1. amorphous oxide with a metal composition of In:Ga:Zn = 2:1:2, In atom (bonded to 6 O; 3.27 Å from the defect) at interstitial H (charge -1; as H on metal; nearest metals In at 1.8 Å, In at 2.0 Å, In at 3.0 Å, Ga at 3.0 Å and Zn at 3.2 Å): HSE06 on r²SCAN geometries (remark: such values missed their lab check, which had only other elements; a learned potential made the glass; usually not the lowest form at this charge) ¹¹⁵In quadrupolar coupling constant C_Q -162 MHz
2. BH2Cl(ads) on Mo(111): detailed balance with unit sticking on r²SCAN+rVV10//rev-vdW-DF2 (remark: the same calculation in rev-vdW-DF2 missed its lab check on binding energies; some starts fell apart, so it may be short-lived) common logarithm of the desorption rate coefficient k_des in s⁻¹ at 200 °C -12.7, common logarithm of the desorption rate coefficient k_des in s⁻¹ at 300 °C -7.6, common logarithm of the desorption rate coefficient k_des in s⁻¹ at 400 °C -4.1
3. reaction Ti(N(CH3)2)3(NH2)(Cp)* → Ti(HN(CH3)2)(N(CH3)2)2Cp(NH)* on N/Ti-terminated TiN(100): rev-vdW-DF2 (remark: further bonds break past the saddle) N–H distance in the transition state, breaking bond 1.20 angstrom, r(N···H) of the newly forming bond in the transition structure 1.38 angstrom, imaginary frequency of the transition state (magnitude, rigid slab) 746 cm-1, Q_ads^TS (Bader, net) -0.57 e, ZPE difference between transition state and initial state -0.23 eV
4. La-doped wurtzite AlN with La on 25% of cation sites, 0 GPa, Al36La12N48 quasirandom supercell, single configuration, one polar domain: r²SCAN+rVV10 (remark: not checked against measurements) piezoelectric stress constant e33 1.11 C/m², piezoelectric stress constant e31 -0.70 C/m², piezoelectric stress constant e15 -0.62 C/m², e31,f piezoelectric coefficient of a substrate-clamped film -1.10 C/m²
5. H_fcc/Ru(0001) at θ_H = 1, N atom (in NH2; bonded to 2 H, and to 2 Ru of the surface) of reacted NH (turned into NH2 (with H from the slab, on Ru)), θ = 0.99 nm⁻²: RPBE ΔSCF on r²SCAN+rVV10 geometries (remark: not checked against measurements; other products may be lower) XPS chemical shift of N 1s vs. N bonded to 3 H in NH3(g) (adsorbate-free surface work function added) -2.50 eV
6. the aqueous half-reaction [Cu(C3H4N2)2(H2O)4]²⁺ + e⁻ ⇌ [Cu(C3H4N2)2]⁺ + 4 H2O, ligand, in any protonation state: pyrazole: r²SCAN-D4/SMD//B3LYP-D4 with no outer waters and a literature proton hydration energy (remark: the same calculation in ωB97M-V/SMD missed its lab check; the method's mean absolute error on like measurements is 0.26 V) E° vs SHE 0.60 V
7. perovskite-type CaTiO3, (111) film clamped to the lattice of SrRuO3, space group Pc, pseudocubic axes a ≤ b ≤ c: LDA (remark: not checked against measurements) average polar shift of Ti in the a direction 0.027 angstrom, mean Ti polar displacement ⟨ub⟩ 0.027 angstrom, mean Ti polar displacement ⟨uc⟩ 0.067 angstrom
8. ordered Hf0.5Zr0.5O2 (space group Pc), Zr vacancy (V_Zr), net magnetization 1 μB (q = -1), 0 μB (q = -2): HSE06 ΔQ (-1/-2) 2.80 amu^½ Å, ΔR_max between charge states -1 and -2 0.26 angstrom
9. monoclinic ZrO2, C on the O site (C_O), charge +3, spin 1/2, on the O site with 3 Zr at a mean 2.09 Å, about C1 symmetry, nucleus: O with 4 Zr at 2.14 to 2.32 Å, 2.56 Å from the atom with the most spin: r²SCAN on HSE06 geometries e²qQ/h for ¹⁷O -0.92 MHz, ∫(ρ↑ − ρ↓) dV over the atom's Voronoi cell 0.022 electrons
10. amorphous In-Ga mixed oxide with a molar In-to-Ga ratio of 1:5, O atom (bonded to 1 In and 3 Ga; to 1 In and 2 Ga without the defect; 3.07 Å from the defect) at an O vacancy holding two H (charge +2; as one H on metal and a hydroxyl; the missing O was bonded to 3 Ga; nearest metals Ga at 2.0 Å, Ga at 2.2 Å, Ga at 2.6 Å, Ga at 3.2 Å and Ga at 3.4 Å): HSE06 on r²SCAN geometries (remark: such values missed their lab check; a learned potential made the glass) C_Q (e²qQ/h) of ¹⁷O 3.39 MHz
11. the gas-phase dissociative ionization e⁻ + WCp(NO) → W(NO) + Cp⁺ + 2 e⁻: r²SCAN-D4//ωB97X-D3(BJ) (remark: not checked against measurements; a ground state's spin is unsure) thermochemical threshold at 0 K 12.31 eV
12. the gas-phase dissociative ionization e⁻ + Ir(OH)2 → Ir(OH)⁺ + OH + 2 e⁻: CCSD(T)//ωB97X-D3(BJ) (remark: not checked against measurements; a ground state's spin is unsure) thermochemical threshold at 0 K 12.77 eV
13. a Si dangling bond (backed by two Si and one O) with P in place of the Si near the interface of La-doped HfO2/SiO2 on Si(001), 0.4 Å into the Si from interface 4, the lower (001) face of Si against SiO2: TASK (remark: one site in one model; one charge is only metastable; the same calculation in HSE06 missed its lab check) defect level (0/-2) above EV of silicon 1.54 eV
14. HfO2 (polar orthorhombic Pca2₁) doped with Ca on 3.12% of the cation sublattice and charge-balanced by vacancies on 1.56% of O sites, (001) film, in-plane biaxial strain +2%, a single quasi-random Hf31CaO63 configuration: r²SCAN+rVV10 (remark: not checked against measurements) mean static relative permittivity at constant strain 23.2, film k value (static, out-of-plane, fixed strain) 23.9, average high-frequency dielectric constant ε∞ 4.66, εa at fixed strain (static, long axis) 20.1, constant-strain static dielectric constant, b-axis component 25.7, ε33^S (static, polar axis c) 23.9
15. amorphous In-Ga-Zn oxide (In:Ga:Zn = 2:3:1), In atom (neighbours O at 2.08, 2.13, 2.14, 2.25, 2.27 and 2.33 Å; nearest metal Ga at 3.18 Å; 4.26 Å from the defect) at an O vacancy holding one H (charge 0; as H on metal; the missing O was bonded to 1 In and 2 Ga; nearest metals In at 1.8 Å, Ga at 1.9 Å, Ga at 2.4 Å, Zn at 2.8 Å and In at 3.0 Å): HSE06 on r²SCAN geometries (remark: not checked against measurements; a learned potential made the glass; this method's Ga and In couplings were 30 to 70% too small in two measured radicals; the isotropic part lacks core polarization; this form is never the stable one in HSE06) a_iso(¹¹⁵In) 57.3 MHz, weakest principal hyperfine coupling to the indium-115 nucleus 55.2 MHz, ¹¹⁵In HFCC (intermediate-magnitude principal component) 55.2 MHz, largest-magnitude principal value of the ¹¹⁵In hyperfine tensor 61.3 MHz
16. amorphous HfO2 with 6.7 OH per nm², Cl atom (bonded to Ta, and to Hf of the surface) of intact adsorbed TaCl5, coverage 0.84 per nm²: r²SCAN ΔSCF on r²SCAN+rVV10 geometries (remark: its lab check passed, but had no case like this; one small patch, and a learned potential made the glass; a bond of the surface opens) Cl 2p3/2 core-level binding energy (CLBE, from the surface's pre-adsorption vacuum level, aligned to one measured peak) 203.32 eV